PBEsol run on HoFe2Ge2 (I4/mmm), compare: elements (remark: 4f moments left out) finished: highest PBEsol on-site magnetic moment = 0.65 μ_B